Relaxed structures from a DFT study of Ir on Au's site at the coherent twin boundary on (111) in Au (Fm-3m)

They can include metastable forms, forms that only their symmetry keeps from distorting, and reference structures, such as a clean host or a free molecule. Many lattices were held, and may come from another functional. Learned potentials proposed many of the starting structures, and made any amorphous part.

A periodic cell with the fault and a point defect at one site (167 Au and 1 Ir atoms), relaxed in r2SCAN:
168
Lattice="8.7537 -5.054 0 0 10.108 0 0 0 33.4169" pbc="T T T"
Au 5.85 -3.377 2.38
Au 1.459 -0.843 2.366
Au 4.38 -0.844 2.358
Au 7.295 -0.839 2.358
Au 0 1.685 2.366
Au 2.904 1.677 2.38
Au 5.833 1.683 2.358
Au 1.459 4.215 2.358
Au 4.374 4.21 2.358
Au 7.294 4.211 2.366
Au 2.921 6.737 2.358
Au 0 6.755 2.38
Au 2.939 -1.697 4.73
Au 5.848 -1.688 4.747
Au 4.368 0.833 4.747
Au 7.291 0.854 4.747
Au 0 3.394 4.73
Au 2.906 3.366 4.747
Au 5.815 3.357 4.73
Au 1.462 5.908 4.747
Au 4.386 5.887 4.747
Au 7.315 -4.223 4.77
Au 1.439 0.831 4.77
Au 0 8.446 4.77
Au 7.319 -2.556 7.132
Au 4.378 -2.527 7.132
Ir 0 0 7.132
Au 2.881 -0.006 7.132
Au 5.836 0 7.132
Au 1.435 2.498 7.132
Au 4.376 2.527 7.132
Au 7.308 2.562 7.132
Au 5.873 5.048 7.132
Au 0 5.055 7.132
Au 2.918 5.054 7.132
Au 1.446 7.616 7.132
Au 7.315 -4.223 9.494
Au 2.939 -1.697 9.534
Au 5.848 -1.688 9.516
Au 1.439 0.831 9.494
Au 4.368 0.833 9.516
Au 7.291 0.854 9.516
Au 0 3.394 9.534
Au 2.906 3.366 9.516
Au 5.815 3.357 9.534
Au 1.462 5.908 9.516
Au 4.386 5.887 9.516
Au 0 8.446 9.494
Au 5.85 -3.377 11.884
Au 1.459 -0.843 11.898
Au 4.38 -0.844 11.906
Au 7.295 -0.839 11.906
Au 0 1.685 11.898
Au 2.904 1.677 11.884
Au 5.833 1.683 11.906
Au 1.459 4.215 11.906
Au 4.374 4.21 11.906
Au 7.294 4.211 11.898
Au 2.921 6.737 11.906
Au 0 6.755 11.884
Au 4.381 -2.529 14.282
Au 7.295 -2.527 14.285
Au 0 0 14.285
Au 2.918 0 14.285
Au 5.836 0 14.285
Au 1.459 2.527 14.285
Au 4.373 2.525 14.282
Au 7.295 2.527 14.285
Au 0 5.059 14.282
Au 2.918 5.054 14.285
Au 5.836 5.054 14.285
Au 1.459 7.581 14.285
Au 7.295 -4.212 16.67
Au 2.918 -1.685 16.67
Au 5.836 -1.684 16.67
Au 1.459 0.842 16.67
Au 4.377 0.842 16.67
Au 7.294 0.842 16.67
Au 0 3.37 16.67
Au 2.918 3.37 16.67
Au 5.836 3.369 16.67
Au 1.459 5.896 16.67
Au 4.376 5.896 16.67
Au 0 8.423 16.67
Au 5.836 -3.369 19.055
Au 1.459 -0.842 19.057
Au 4.377 -0.843 19.057
Au 7.295 -0.842 19.057
Au 0 1.684 19.057
Au 2.918 1.685 19.055
Au 5.836 1.685 19.057
Au 1.459 4.212 19.057
Au 4.377 4.211 19.057
Au 7.295 4.212 19.057
Au 0 6.739 19.055
Au 2.918 6.739 19.057
Au 4.377 -2.527 21.443
Au 7.294 -2.527 21.443
Au 0 0 21.442
Au 2.918 0.001 21.443
Au 5.836 0 21.442
Au 1.46 2.527 21.443
Au 4.377 2.527 21.443
Au 7.295 2.527 21.443
Au 0 5.054 21.443
Au 2.918 5.054 21.442
Au 5.836 5.055 21.443
Au 1.459 7.581 21.443
Au 7.296 -4.212 23.84
Au 2.918 -1.685 23.84
Au 5.835 -1.685 23.84
Au 1.458 0.842 23.84
Au 4.377 0.843 23.84
Au 7.295 0.842 23.84
Au 0 3.369 23.84
Au 2.918 3.369 23.84
Au 5.836 3.369 23.84
Au 1.459 5.896 23.84
Au 4.377 5.897 23.84
Au 0 8.424 23.84
Au 4.377 -2.527 26.237
Au 7.294 -2.527 26.238
Au 0 0 26.239
Au 2.918 0.001 26.238
Au 5.836 0 26.238
Au 1.46 2.527 26.238
Au 4.377 2.527 26.237
Au 7.295 2.527 26.238
Au 0 5.054 26.237
Au 2.918 5.054 26.238
Au 5.836 5.055 26.238
Au 1.459 7.581 26.238
Au 5.836 -3.369 28.625
Au 1.459 -0.842 28.624
Au 4.377 -0.843 28.623
Au 7.295 -0.842 28.623
Au 0 1.684 28.624
Au 2.918 1.685 28.625
Au 5.836 1.685 28.623
Au 1.459 4.212 28.623
Au 4.377 4.211 28.623
Au 7.295 4.212 28.624
Au 0 6.739 28.625
Au 2.918 6.739 28.623
Au 7.295 -4.212 31.011
Au 2.918 -1.685 31.011
Au 5.836 -1.684 31.01
Au 1.459 0.842 31.011
Au 4.377 0.842 31.01
Au 7.294 0.842 31.01
Au 0 3.37 31.011
Au 2.918 3.37 31.01
Au 5.836 3.369 31.011
Au 1.459 5.896 31.01
Au 4.376 5.896 31.01
Au 0 8.423 31.011
Au 4.381 -2.529 33.399
Au 7.295 -2.527 33.395
Au 0 0 33.396
Au 2.918 0 33.395
Au 5.836 0 33.396
Au 1.459 2.527 33.395
Au 4.373 2.525 33.399
Au 7.295 2.527 33.395
Au 0 5.059 33.399
Au 2.918 5.054 33.396
Au 5.836 5.054 33.395
Au 1.459 7.581 33.395

A periodic cell with the fault and a point defect at one site (167 Au and 1 Ir atoms), relaxed in r2SCAN:
168
Lattice="8.7537 -5.054 0 0 10.108 0 0 0 33.4169" pbc="T T T"
Au 7.309 -2.535 -0.003
Au 4.362 2.519 -0.003
Au 1.459 7.598 -0.003
Au 4.401 -0.856 2.346
Au 1.459 4.24 2.346
Au 7.27 4.198 2.346
Au 1.459 -0.819 2.388
Au 7.311 -0.845 2.365
Au 0.02 1.673 2.388
Au 2.898 1.673 2.388
Au 5.825 1.672 2.365
Au 8.748 1.7 2.365
Au 4.361 4.209 2.365
Au 5.846 6.726 2.365
Au 2.924 6.754 2.365
Au 7.333 -4.212 4.737
Au 2.899 -1.651 4.737
Au 5.835 -1.684 4.736
Ir 1.459 0.842 4.721
Au 4.339 0.842 4.737
Au 7.295 0.842 4.738
Au 0.019 3.336 4.737
Au 2.898 3.336 4.737
Au 5.836 3.37 4.736
Au 1.459 5.896 4.736
Au 4.377 5.896 4.738
Au 0.019 8.457 4.737
Au 7.267 -2.511 7.135
Au 0.028 0.016 7.09
Au 2.89 0.016 7.09
Au 5.823 0.011 7.122
Au 8.751 -0.017 7.122
Au 1.459 2.495 7.09
Au 4.405 2.543 7.135
Au 7.311 2.533 7.122
Au 2.921 5.037 7.122
Au 5.849 5.065 7.122
Au 1.459 7.549 7.135
Au 4.361 7.587 7.122
Au 2.919 -1.677 9.509
Au 5.836 -1.685 9.521
Au 1.459 0.842 9.512
Au 4.371 0.838 9.509
Au 7.295 0.842 9.514
Au 0.007 3.367 9.509
Au 2.911 3.367 9.509
Au 5.836 3.369 9.521
Au 8.753 3.377 9.509
Au 1.459 5.896 9.521
Au 4.377 5.896 9.514
Au 7.3 5.892 9.509
Au 1.459 -0.843 11.897
Au 4.377 -0.842 11.902
Au 7.296 -0.842 11.898
Au 0 1.685 11.897
Au 2.918 1.685 11.897
Au 5.836 1.683 11.898
Au 8.753 1.685 11.898
Au 1.459 4.212 11.902
Au 4.376 4.212 11.898
Au 7.294 4.211 11.902
Au 2.919 6.739 11.898
Au 5.836 6.737 11.898
Au 7.295 -2.527 14.284
Au 0 0 14.285
Au 2.918 0 14.285
Au 5.836 0.001 14.287
Au 8.753 0 14.287
Au 1.459 2.527 14.285
Au 4.376 2.527 14.284
Au 7.296 2.526 14.287
Au 2.919 5.054 14.287
Au 5.836 5.055 14.287
Au 1.459 7.582 14.284
Au 4.376 7.58 14.287
Au 7.295 -4.211 16.673
Au 2.917 -1.684 16.673
Au 5.836 -1.685 16.67
Au 1.459 0.842 16.67
Au 4.376 0.843 16.673
Au 7.295 0.842 16.676
Au 0 3.369 16.673
Au 2.918 3.369 16.673
Au 5.836 3.369 16.67
Au 1.459 5.897 16.67
Au 4.377 5.896 16.676
Au 0.001 8.424 16.673
Au 5.836 -3.368 19.06
Au 1.459 -0.842 19.059
Au 4.377 -0.843 19.059
Au 7.294 -0.843 19.06
Au 0.001 1.684 19.059
Au 2.917 1.684 19.059
Au 5.835 1.686 19.06
Au 1.459 4.212 19.059
Au 4.377 4.211 19.06
Au 7.294 4.211 19.059
Au 0.001 6.739 19.06
Au 2.917 6.739 19.06
Au 4.377 -2.527 21.446
Au 7.295 -2.527 21.446
Au 0 0 21.446
Au 2.918 0 21.446
Au 5.836 0 21.446
Au 1.459 2.527 21.446
Au 4.376 2.527 21.446
Au 7.295 2.527 21.446
Au 0 5.054 21.446
Au 2.918 5.054 21.446
Au 5.836 5.054 21.446
Au 1.459 7.582 21.446
Au 7.295 -4.211 23.844
Au 2.917 -1.685 23.844
Au 5.836 -1.685 23.842
Au 1.459 0.842 23.845
Au 4.377 0.843 23.844
Au 7.295 0.842 23.845
Au -0.001 3.369 23.844
Au 2.919 3.369 23.844
Au 5.836 3.369 23.842
Au 1.459 5.896 23.842
Au 4.377 5.896 23.845
Au 0 8.423 23.844
Au 4.377 -2.526 26.241
Au 7.295 -2.527 26.242
Au 0 0 26.241
Au 2.918 0 26.241
Au 5.835 -0.001 26.241
Au 1.459 2.527 26.241
Au 4.377 2.527 26.242
Au 7.294 2.528 26.241
Au 0.001 5.054 26.241
Au 2.917 5.054 26.241
Au 5.836 5.053 26.241
Au 1.459 7.581 26.242
Au 5.836 -3.37 28.627
Au 1.459 -0.842 28.629
Au 4.378 -0.843 28.629
Au 7.296 -0.842 28.627
Au 0.001 1.684 28.629
Au 2.917 1.684 28.629
Au 5.835 1.684 28.627
Au 1.459 4.213 28.629
Au 4.376 4.212 28.627
Au 7.294 4.211 28.629
Au 0 6.739 28.627
Au 2.918 6.739 28.627
Au 7.296 -4.212 31.015
Au 2.918 -1.683 31.015
Au 5.842 -1.688 31.016
Au 1.459 0.842 31.017
Au 4.376 0.842 31.015
Au 7.295 0.842 31.01
Au 0.001 3.369 31.015
Au 2.917 3.369 31.015
Au 5.83 3.366 31.016
Au 1.459 5.903 31.016
Au 4.377 5.896 31.01
Au 0 8.425 31.015
Au 4.383 -2.53 33.391
Au 2.919 -0.001 33.403
Au 5.841 -0.003 33.391
Au 1.459 2.529 33.403
Au 7.289 2.524 33.391
Au 0 5.061 33.391
Au 2.918 5.061 33.391
Au 5.83 5.051 33.391
Au 8.752 5.053 33.403

A periodic cell with the fault and a point defect at one site (167 Au and 1 Ir atoms), relaxed in r2SCAN:
168
Lattice="8.7537 -5.054 0 0 10.108 0 0 0 33.4169" pbc="T T T"
Au 2.918 0.024 0.007
Au 1.48 2.515 0.007
Au 4.356 2.515 0.007
Au 5.836 -3.369 2.353
Au 1.478 -0.809 2.353
Au 4.358 -0.809 2.353
Au 7.295 -0.842 2.353
Au 0.038 1.685 2.353
Ir 2.918 1.685 2.353
Au 5.798 1.685 2.353
Au 1.478 4.179 2.353
Au 4.358 4.179 2.353
Au 7.295 4.212 2.353
Au 0 6.739 2.353
Au 2.918 6.738 2.353
Au 7.303 -4.203 4.726
Au 5.824 -1.682 4.726
Au 8.734 -1.673 4.743
Au 1.481 0.855 4.699
Au 4.355 0.855 4.699
Au 7.286 0.851 4.726
Au 2.918 3.344 4.699
Au 5.856 3.381 4.743
Au 1.455 5.884 4.726
Au 4.38 5.884 4.726
Au 0.012 8.426 4.726
Au 2.918 8.4 4.743
Au 7.291 -2.523 7.126
Au 0.014 0.008 7.104
Au 2.918 -0.001 7.116
Au 5.822 0.008 7.104
Au 8.749 0.001 7.126
Au 1.458 2.527 7.116
Au 4.377 2.527 7.116
Au 7.298 2.531 7.126
Au 2.918 5.038 7.104
Au 5.841 5.055 7.126
Au 1.46 7.576 7.126
Au 4.375 7.576 7.126
Au 2.918 -1.685 9.52
Au 5.837 -1.683 9.515
Au 1.46 0.843 9.514
Au 4.376 0.843 9.514
Au 7.294 0.841 9.515
Au -0.001 3.37 9.52
Au 2.918 3.368 9.514
Au 5.837 3.37 9.52
Au 8.753 3.371 9.515
Au 1.461 5.896 9.515
Au 4.375 5.896 9.515
Au 7.296 5.895 9.515
Au 5.836 -3.369 11.904
Au 1.459 -0.843 11.901
Au 4.377 -0.843 11.901
Au 7.295 -0.842 11.905
Au -0.001 1.685 11.901
Au 2.918 1.685 11.902
Au 5.836 1.685 11.901
Au 1.459 4.212 11.901
Au 4.377 4.212 11.901
Au 7.295 4.212 11.905
Au 0 6.739 11.904
Au 2.918 6.738 11.905
Au 4.377 -2.526 14.29
Au 7.296 -2.527 14.29
Au 0 0 14.289
Au 2.918 0 14.288
Au 5.836 0 14.289
Au 1.459 2.527 14.288
Au 4.377 2.527 14.288
Au 7.294 2.527 14.29
Au 0.001 5.053 14.29
Au 2.918 5.054 14.289
Au 5.835 5.053 14.29
Au 1.459 7.582 14.29
Au 7.295 -4.212 16.676
Au 2.918 -1.685 16.676
Au 5.836 -1.684 16.676
Au 1.46 0.843 16.675
Au 4.376 0.843 16.675
Au 7.295 0.842 16.676
Au 0 3.369 16.676
Au 2.918 3.369 16.675
Au 5.836 3.369 16.676
Au 1.46 5.897 16.676
Au 4.376 5.897 16.676
Au -0.001 8.424 16.676
Au 5.836 -3.369 19.062
Au 1.459 -0.842 19.062
Au 4.377 -0.842 19.062
Au 7.295 -0.843 19.062
Au 0 1.684 19.062
Au 2.918 1.685 19.062
Au 5.836 1.684 19.062
Au 1.459 4.212 19.062
Au 4.376 4.212 19.062
Au 7.294 4.211 19.062
Au 0 6.739 19.062
Au 2.918 6.739 19.062
Au 4.376 -2.527 21.448
Au 7.295 -2.527 21.448
Au -0.001 0 21.448
Au 2.918 0 21.448
Au 5.836 0 21.448
Au 1.459 2.527 21.448
Au 4.377 2.527 21.448
Au 7.294 2.527 21.448
Au 0 5.053 21.448
Au 2.918 5.055 21.448
Au 5.836 5.053 21.448
Au 1.459 7.581 21.448
Au 7.295 -4.213 23.845
Au 2.918 -1.685 23.847
Au 5.836 -1.684 23.845
Au 1.459 0.842 23.845
Au 4.377 0.842 23.845
Au 7.294 0.841 23.845
Au 0 3.37 23.847
Au 2.918 3.369 23.845
Au 5.836 3.37 23.847
Au 1.46 5.896 23.845
Au 4.376 5.896 23.845
Au 0 8.424 23.845
Au 4.377 -2.527 26.243
Au 7.295 -2.528 26.243
Au 0 0 26.244
Au 2.918 0 26.243
Au 5.836 0 26.244
Au 1.459 2.527 26.243
Au 4.377 2.527 26.243
Au 7.295 2.526 26.243
Au 0 5.054 26.243
Au 2.918 5.054 26.244
Au 5.835 5.054 26.243
Au 1.458 7.581 26.243
Au 5.836 -3.369 28.628
Au 1.459 -0.841 28.629
Au 4.377 -0.841 28.629
Au 7.299 -0.845 28.631
Au 0.001 1.684 28.629
Au 2.918 1.685 28.63
Au 5.835 1.684 28.629
Au 1.46 4.211 28.629
Au 4.376 4.211 28.629
Au 7.291 4.209 28.631
Au 0 6.739 28.628
Au 2.918 6.743 28.631
Au 2.918 -1.669 31.029
Au 5.839 -1.687 31.008
Au 1.459 0.842 31.019
Au 4.377 0.842 31.019
Au 7.298 0.84 31.008
Au 0.013 3.362 31.029
Au 2.918 3.369 31.019
Au 5.823 3.362 31.029
Au 8.75 3.367 31.008
Au 1.459 5.9 31.008
Au 4.377 5.9 31.008
Au 7.291 5.894 31.008
Au 4.381 -2.515 33.397
Au 7.303 -2.536 33.397
Au 5.856 -0.012 33.38
Au 7.286 2.518 33.397
Au 8.734 5.042 33.38
Au 0.012 5.051 33.397
Au 2.918 5.077 33.38
Au 5.824 5.051 33.397
Au 1.455 7.593 33.397

A periodic cell with the fault and a point defect at one site (167 Au and 1 Ir atoms), relaxed in r2SCAN:
168
Lattice="8.7537 -5.054 0 0 10.108 0 0 0 33.4169" pbc="T T T"
Au 7.29 -0.857 2.341
Au 1.437 -0.83 2.314
Au 4.367 -0.831 2.341
Au 0 1.66 2.314
Au 5.851 1.688 2.341
Au 1.464 4.197 2.341
Au 4.387 4.223 2.341
Au 7.317 4.224 2.314
Au 2.903 6.742 2.341
Au 5.811 -3.355 2.361
Au 2.942 1.699 2.361
Au 0 6.71 2.361
Au 7.294 -4.211 4.719
Au 2.902 -1.676 4.707
Au 5.831 -1.682 4.732
Au 1.459 0.843 4.719
Au 4.382 0.845 4.732
Au 7.295 0.837 4.732
Au 0 3.351 4.707
Au 2.923 3.372 4.732
Au 5.851 3.378 4.707
Au 1.459 5.891 4.732
Au 4.372 5.899 4.732
Au 0 8.423 4.719
Au 4.372 -2.524 7.117
Au 7.295 -2.527 7.12
Au 0 0 7.118
Au 2.917 0 7.12
Au 5.836 0 7.122
Au 1.459 2.527 7.12
Au 4.382 2.53 7.117
Au 7.295 2.527 7.12
Au 0 5.048 7.117
Au 2.918 5.054 7.122
Au 5.836 5.054 7.12
Au 1.459 7.581 7.12
Au 7.294 -4.211 9.516
Au 2.917 -1.684 9.517
Au 5.835 -1.685 9.518
Au 1.459 0.843 9.516
Au 4.377 0.843 9.518
Au 7.295 0.842 9.518
Au 0 3.369 9.517
Au 2.919 3.369 9.518
Au 5.836 3.37 9.517
Au 1.459 5.896 9.518
Au 4.376 5.897 9.518
Au 0 8.423 9.516
Au 5.836 -3.369 11.904
Au 1.459 -0.842 11.903
Au 4.376 -0.843 11.905
Au 7.296 -0.843 11.905
Au 0 1.684 11.903
Au 2.918 1.685 11.904
Au 5.836 1.686 11.905
Au 1.458 4.211 11.905
Au 4.378 4.211 11.905
Au 7.295 4.212 11.903
Au 0 6.738 11.904
Au 2.918 6.74 11.905
Au 4.377 -2.527 14.293
Au 7.295 -2.527 14.291
Au 0 0 14.289
Au 2.918 0 14.291
Au 5.836 0 14.29
Au 1.459 2.527 14.291
Au 4.377 2.527 14.293
Au 7.295 2.527 14.291
Au 0 5.054 14.293
Au 2.918 5.054 14.29
Au 5.836 5.054 14.291
Au 1.459 7.581 14.291
Au 7.295 -4.212 16.678
Au 2.918 -1.685 16.678
Au 5.836 -1.684 16.678
Au 1.458 0.842 16.678
Au 4.377 0.842 16.678
Au 7.294 0.843 16.678
Au 0 3.369 16.678
Au 2.917 3.369 16.678
Au 5.836 3.369 16.678
Au 1.459 5.897 16.678
Au 4.377 5.896 16.678
Au 0 8.424 16.678
Au 5.835 -3.369 19.064
Au 1.459 -0.842 19.065
Au 4.377 -0.844 19.065
Au 7.296 -0.842 19.065
Au 0 1.684 19.065
Au 2.918 1.685 19.064
Au 5.835 1.685 19.065
Au 1.458 4.212 19.065
Au 4.377 4.21 19.065
Au 7.295 4.212 19.065
Au 0 6.738 19.064
Au 2.919 6.739 19.065
Au 5.836 0 21.45
Au 2.918 5.054 21.45
Au 4.378 -2.527 21.454
Au 7.295 -2.527 21.451
Au 0 0 21.451
Au 2.918 0 21.451
Au 1.459 2.527 21.451
Au 4.376 2.527 21.454
Au 7.295 2.527 21.451
Au 0 5.055 21.454
Au 5.836 5.054 21.451
Au 1.459 7.581 21.451
Au 7.295 -4.212 23.849
Au 5.836 -1.684 23.849
Au 1.458 0.842 23.849
Au 4.377 0.842 23.849
Au 7.295 0.842 23.849
Au 2.918 3.37 23.849
Au 1.459 5.896 23.849
Au 4.376 5.896 23.849
Au 0 8.424 23.849
Au 2.919 -1.685 23.852
Au 0 3.37 23.852
Au 5.835 3.369 23.852
Au 4.383 -2.53 26.25
Au 7.296 -2.528 26.247
Au 0 0 26.249
Au 2.917 0 26.247
Au 5.836 0 26.245
Au 1.458 2.526 26.247
Au 4.371 2.524 26.25
Au 7.295 2.528 26.247
Au 0 5.06 26.25
Au 2.918 5.054 26.245
Au 5.837 5.054 26.247
Au 1.459 7.582 26.247
Au 5.851 -3.378 28.649
Au 1.459 -0.843 28.637
Au 4.382 -0.845 28.624
Au 7.295 -0.837 28.624
Au 0 1.685 28.637
Au 2.903 1.676 28.649
Au 5.831 1.682 28.624
Au 1.459 4.217 28.624
Au 4.372 4.209 28.624
Au 7.294 4.211 28.637
Au 2.923 6.736 28.624
Au 0 6.756 28.649
Au 7.316 -4.224 31.042
Au 2.942 -1.699 30.995
Au 5.851 -1.688 31.015
Au 1.438 0.83 31.042
Au 4.367 0.83 31.015
Au 7.29 0.857 31.015
Au 0 3.398 30.995
Au 2.902 3.366 31.015
Au 5.811 3.355 30.995
Au 1.464 5.911 31.015
Au 4.387 5.884 31.015
Au 0 8.448 31.042
Au 7.314 -2.56 33.386
Au 4.377 -2.527 33.386
Ir 0 0 33.386
Au 2.88 0 33.386
Au 5.836 0 33.386
Au 1.44 2.494 33.386
Au 4.377 2.527 33.386
Au 7.314 2.56 33.386
Au 0 5.054 33.386
Au 2.918 5.054 33.386
Au 5.874 5.054 33.386
Au 1.44 7.614 33.386
